Simulation summary

## Bi₄SSeTe₄ (#8)
r2SCAN+D3(BJ) results
mean nearest-neighbour (NN) distance of bismuth for a coordination number of 6: 3.089 Å

## Ba4Tl3InBi4 (Cm)
PBEsol results
mean nearest-neighbour (NN) distance of bismuth for a coordination number of 6: 3.290 Å